{"formula": "bare Ru(0001) surface", "case": "inhibitor layer of (dimethylamino)trimethylsilane (bound by SiMe3(NMe2) → SiC5H14N* + ½ H2), 0.6 molecules per nm² in a 1.57 nm² surface cell", "xc": "r²SCAN+rVV10", "mean d_C-Ru at the adsorbate-surface interface [angstrom]": 2.31, "mean d_N-Ru at the adsorbate-surface interface [angstrom]": 2.30, "average total Bader charge of the largest chemisorbed fragment of a molecule [e]": -0.27, "μ_cell(inhibited) − μ_cell(uninhibited), positive for the positive end outward [e Å]": 0.88}